crystal	experimental value	method	remark	result
orthorhombic Ca3Ti2O7(100) on top of cubic Cu3NbS4(100)	-	r2SCAN+rVV10 with HSE06 band edges	-	band offset VBM(film) − VBM(substrate) -0.45 eV; band offset CBM(film) − CBM(substrate) 1.00 eV
cubic BeTe(100) on top of tetragonal MgF2(100)	-	r2SCAN+rVV10 with HSE06 band edges	-	band offset VBM(film) − VBM(substrate) 7.25 eV; band offset CBM(film) − CBM(substrate) 0.00 eV
tetragonal CdSnP2(110) on top of tetragonal CdGeAs2(110)	-	r2SCAN+rVV10	not checked against measurements	band offset VBM(film) − VBM(substrate) -0.32 eV; band offset CBM(film) − CBM(substrate) 0.40 eV
cubic GaAs(110) on top of cubic ZrOS(110)	-	r2SCAN+rVV10 with HSE06 band edges	-	band offset VBM(film) − VBM(substrate) 2.02 eV; band offset CBM(film) − CBM(substrate) -0.15 eV
cubic Be2C(111) on top of rhombohedral KErS2(0001)	-	r2SCAN+rVV10 with HSE06 band edges	4f levels left out	band offset VBM(film) − VBM(substrate) -1.11 eV; band offset CBM(film) − CBM(substrate) -2.40 eV
tetragonal AgYTe2(100) on top of TiO2(100) (P42/mnm)	-	r2SCAN+rVV10 with HSE06 band edges	-	band offset VBM(film) − VBM(substrate) 2.87 eV; band offset CBM(film) − CBM(substrate) 0.94 eV
Pnma K2SO4(010) on F-43m InP(110)	-	r2SCAN+rVV10 with HSE06 band edges	-	band offset VBM(film) − VBM(substrate) -3.19 eV; band offset CBM(film) − CBM(substrate) 3.01 eV
tetragonal GeO2(110) on top of hexagonal WS2(0001)	-	r2SCAN+rVV10 with HSE06 band edges	-	band offset VBM(film) − VBM(substrate) -3.99 eV; band offset CBM(film) − CBM(substrate) -1.74 eV
cubic ZnS(110) on top of orthorhombic LaRhO3(100)	-	r2SCAN+rVV10 with HSE06 band edges	-	band offset VBM(film) − VBM(substrate) -0.83 eV; band offset CBM(film) − CBM(substrate) 0.43 eV
cubic BAs(110) on top of rhombohedral ZnPtF6(01-12)	-	r2SCAN+rVV10 with HSE06 band edges	-	band offset VBM(film) − VBM(substrate) 2.21 eV; band offset CBM(film) − CBM(substrate) -0.30 eV
P42/mnm SnO2(100) on Pnma Sb2Se3(100)	-	r2SCAN+rVV10 with HSE06 band edges	-	band offset VBM(film) − VBM(substrate) -2.66 eV; band offset CBM(film) − CBM(substrate) -1.14 eV
SiC(110) (F-43m) on top of cubic BaS(100)	-	r2SCAN+rVV10 with HSE06 band edges	-	band offset VBM(film) − VBM(substrate) 0.96 eV; band offset CBM(film) − CBM(substrate) 0.12 eV
rhombohedral MgTiO3(0001) on top of monoclinic MgGeO3(110)	-	r2SCAN+rVV10 with HSE06 band edges	-	band offset VBM(film) − VBM(substrate) 0.14 eV; band offset CBM(film) − CBM(substrate) 0.82 eV
tetragonal CdSnP2(101) on top of hexagonal Si3N4(11-20)	-	r2SCAN+rVV10 with HSE06 band edges	-	band offset VBM(film) − VBM(substrate) 1.49 eV; band offset CBM(film) − CBM(substrate) -3.10 eV
orthorhombic SrCaSi(001) on top of trigonal HfS2(0001)	-	r2SCAN+rVV10 with HSE06 band edges	-	band offset VBM(film) − VBM(substrate) 1.38 eV; band offset CBM(film) − CBM(substrate) 0.37 eV
Fm-3m ZrO2(111) on R-3m RbLaS2(0001)	-	r2SCAN+rVV10 with HSE06 band edges	-	band offset VBM(film) − VBM(substrate) -4.28 eV; band offset CBM(film) − CBM(substrate) -2.71 eV
rhombohedral TeO3(10-11) on top of cubic Si(111)	-	r2SCAN+rVV10 with HSE06 band edges	-	band offset VBM(film) − VBM(substrate) -2.53 eV; band offset CBM(film) − CBM(substrate) -0.50 eV
cubic GaSb(100) on top of tetragonal CuInTe2(001), coincidence cell 2	-	DFT-HSE06	not checked against measurements	band offset VBM(film) − VBM(substrate) 0.01 eV; band offset CBM(film) − CBM(substrate) -0.18 eV
tetragonal MgF2(110) on top of orthorhombic Ca3SiO(001)	-	r2SCAN+rVV10 with HSE06 band edges	-	band offset VBM(film) − VBM(substrate) -8.18 eV; band offset CBM(film) − CBM(substrate) 0.90 eV
Fd-3m Ge(111) on Fm-3m PbF2(111)	-	r2SCAN+rVV10 with HSE06 band edges	-	band offset VBM(film) − VBM(substrate) 2.54 eV
orthorhombic DyCl3(021) on top of tetragonal NiF2(101)	-	r2SCAN+rVV10 with HSE06 band edges	4f levels left out	band offset VBM(film) − VBM(substrate) -0.07 eV; band offset CBM(film) − CBM(substrate) -1.28 eV
Fd-3m Gd2Ti2O7(110) on Fd-3m Bi2Sn2O7(110)	-	r2SCAN+rVV10 with HSE06 band edges	4f levels left out	band offset VBM(film) − VBM(substrate) -0.44 eV
tetragonal SrBr2(100) on top of orthorhombic SrGa2Te4(110)	-	r2SCAN+rVV10 with HSE06 band edges	-	band offset VBM(film) − VBM(substrate) -1.98 eV; band offset CBM(film) − CBM(substrate) 2.68 eV
tetragonal ZnSnP2(110) on top of trigonal Si3N4(10-10)	-	r2SCAN+rVV10 with HSE06 band edges	-	band offset VBM(film) − VBM(substrate) 1.95 eV; band offset CBM(film) − CBM(substrate) -2.47 eV
cubic Ca2Ta2O7(110) on top of cubic InAs(110)	-	r2SCAN+rVV10 with HSE06 band edges	-	band offset VBM(film) − VBM(substrate) -2.35 eV; band offset CBM(film) − CBM(substrate) 1.07 eV
Ia-3 Dy2O3(110) on Cmcm SnSe(010)	-	r2SCAN+rVV10 with HSE06 band edges	4f levels left out	band offset VBM(film) − VBM(substrate) -2.77 eV; band offset CBM(film) − CBM(substrate) 2.23 eV
rhombohedral Sr3V2O8(0001) on top of cubic SiC2N4(111)	-	r2SCAN+rVV10 with HSE06 band edges	-	band offset VBM(film) − VBM(substrate) -1.60 eV; band offset CBM(film) − CBM(substrate) -1.93 eV
tetragonal CdSnAs2(100) on top of tetragonal ZnSnAs2(100), coincidence cell 3	-	r2SCAN+rVV10 with HSE06 band edges	not checked against measurements	band offset VBM(film) − VBM(substrate) -0.02 eV; band offset CBM(film) − CBM(substrate) -0.47 eV
P-1 HfZrO4(001) [baddeleyite (001)] on P4/nmm SnO(001)	-	r2SCAN+rVV10 with HSE06 band edges	-	band offset VBM(film) − VBM(substrate) -3.18 eV; band offset CBM(film) − CBM(substrate) 1.95 eV
F-43m AlSb(110) on F-43m InAs(110)	the interface of AlSb with InAs: valence band offset = 0.18 eV (in size, film, strained InAs grown on AlSb, X-ray photoemission spectroscopy)	r2SCAN+rVV10	-	band offset VBM(film) − VBM(substrate) 0.29 eV
trigonal SiO2(10-10) on top of orthorhombic BaI2(101)	-	r2SCAN+rVV10 with HSE06 band edges	-	band offset VBM(film) − VBM(substrate) -2.58 eV; band offset CBM(film) − CBM(substrate) 1.39 eV
hexagonal MgTe(11-20) on top of monoclinic HgCdO2(11-1)	-	r2SCAN+rVV10 with HSE06 band edges	-	band offset VBM(film) − VBM(substrate) 1.13 eV; band offset CBM(film) − CBM(substrate) 2.39 eV